Simulation summary

According to MACE-MPA-0 (machine-learned potential), YSc2N (space group R-3m, #166) has a wavenumber of the lowest-lying optical phonon at the Brillouin zone centre (negative if imaginary) of 48.70 cm⁻¹. According to r2SCAN+D3(BJ), Mo2SSe2Te (space group Pm, #6) (+2% (001) biaxial strain, out-of-plane dimension fixed) has a wavenumber of the lowest-lying optical phonon at the Brillouin zone centre (negative if imaginary) of 101.9 cm⁻¹. At the r2SCAN level, CaScAg2Pb2 (space group P-3m1, #164) shows a wavenumber of the lowest-lying optical phonon at the Brillouin zone centre (negative if imaginary) of 48.90 cm⁻¹. At the PBEsol level, K2AlH5 (space group P4/mmm, #123) shows a wavenumber of the lowest-lying optical phonon at the Brillouin zone centre (negative if imaginary) of 101.5 cm⁻¹, an average ε∞ of 3.062, a direction-averaged n(0) of 1.750 and a refractive index difference ne − no of 0.120. According to PBEsol, SrCaCdAsSb (space group Cmc21, #36) (uniaxial [100] strain of +1%) has a wavenumber of the lowest-lying optical phonon at the Brillouin zone centre (negative if imaginary) of 48.38 cm⁻¹. At the MACE-MPA-0 (machine-learned potential) level, Ta6O (space group C2/m, #12) (at 5 gigapascals) shows a wavenumber of the lowest-lying optical phonon at the Brillouin zone centre (negative if imaginary) of 90.89 cm⁻¹. According to PBEsol, Ca3La2 (space group R-3m, #166) (at 4 gigapascals) has a wavenumber of the lowest-lying optical phonon at the Brillouin zone centre (negative if imaginary) of 31.25 cm⁻¹. According to r2SCAN, Cd3S2Te (space group R3m) has a wavenumber of the lowest-lying optical phonon at the Brillouin zone centre (negative if imaginary) of 28.49 cm⁻¹, a κl,avg (300 K) of 4.585 W m⁻¹ K⁻¹, a basal-plane (⊥ c) lattice thermal conductivity at T = 300 K of 5.146 W m⁻¹ K⁻¹, a κL,c(300 K) of 3.463 W m⁻¹ K⁻¹ and a directionally averaged lattice thermal conductivity at 300 K without isotope scattering of 4.675 W m⁻¹ K⁻¹. At the PBEsol level, CdSiP2 (space group Pna21, #33) (lattice fixed to that of ZnSiP2) shows a wavenumber of the lowest-lying optical phonon at the Brillouin zone centre (negative if imaginary) of 37.56 cm⁻¹. At the PBEsol level, AlNbO4 (space group Cmmm, #65) (uniaxial [100] strain of +1.5%) shows a wavenumber of the lowest-lying optical phonon at the Brillouin zone centre (negative if imaginary) of 59.21 cm⁻¹. At the r2SCAN+rVV10 level, SnO (space group Pmn21) (+2.25% shear strain between [100] and [010]) shows a wavenumber of the lowest-lying optical phonon at the Brillouin zone centre (negative if imaginary) of 103.1 cm⁻¹. At the CHGNet 0.3.0 (machine-learned potential) level, NbPt3 (space group Pm-3m, #221) (under biaxial strain of +1% in the (001) plane) shows a wavenumber of the lowest-lying optical phonon at the Brillouin zone centre (negative if imaginary) of -30.02 cm⁻¹.